First-principles data

SrNi2Zn3 (P6/mmm); HSE06; computed band gap 0.00 eV
HfAuN(101̄1) surface (R3̄m, rhombohedral), 12.1 Å film; vdW-DF-C09 (remark: doubtful: the cells may differ in a second way, such as a distortion that only some of them made, so their differences needn't come from the stated change); ionization energy 4.75 eV
Sn2CdTe3 (Fmmm); r²SCAN+SOC; density of states within about 0.4 eV of the Fermi level 0.192 states/eV per atom
Ba₂RhPdGa (P4/nmm, tetragonal); PET-MAD-S 1.6 (machine-learned potential); bulk modulus 34 GPa
α-quartz germanium(IV) oxide (P3₁21, trigonal), Bi_{Ge} center, 1 in 9; HSE06; substitution energy 3.92 eV
ScGaAl (Pnma), (100) surface, 9.9 Å film; PET-MAD-S 1.6 (machine-learned potential); surface energy 1.68 J/m2
MgAuIn(110) surface (F4̄3m, cubic), 11.4 Å film; r²SCAN+SOC (remark: doubtful); density of states within about 0.2 eV of the Fermi level 0.437 states/eV per atom
Zr₆RhAl₂ (P6̄2m, hexagonal); r2SCAN; density of states within about 0.4 eV of the Fermi level 0.965 states/eV per atom
Sr2Ni4GeSi (P-3m1), (10-10) surface, 3.5 Å film; HSE06 (remark: doubtful); density of states within about 0.2 eV of the Fermi level 0.650 states/eV per atom
LaPd3In2 (P63/mmc), Cd substituting for In, 6.25% Cd; r2SCAN; lattice constant a 4.640 Å; lattice constant c 13.24 Å; mean distance from the doped site to its 7 nearest neighbours 2.825 Å; change in volume per atom -0.094 %
CaMo2O4 (Imma), W substituting for Mo, 1 in 8; HSE06; lattice constant a 6.816 Å; lattice constant c 7.289 Å; mean distance from the doped site to its 6 nearest neighbours 2.126 Å; change in volume per atom -0.557 %
Pb8SSe6Te (Cmmm), neutral Te-on-Pb antisite (next to 6 Se), 32-atom cell; r2SCAN; mean outward shift of the defect site's first shell of neighbours -0.004 Å; largest shift of a host atom 0.236 Å
Ba₂RuRhGe₂ (P4̄m2, tetragonal), Rh_{Ru}⁰ center, 24-atom cell; HSE06; density of states within about 0.4 eV of the Fermi level 0.465 states/eV per atom
Zr3ZnIn2 (P4/mmm), (110) surface, 6.5 Å film; LDA (remark: doubtful: it includes the strain energy of another functional's geometry); surface energy 1.64 J/m2
HgZnSe₂(100) surface (Pna2₁, orthorhombic), 14.3 Å film; MACE-MPA-0 (machine-learned potential); surface energy 0.18 J/m2
Pb₂SnSTe₂ (P3̄m1, trigonal); SevenNet-l3i5 (machine-learned potential); formation energy -0.41 eV/atom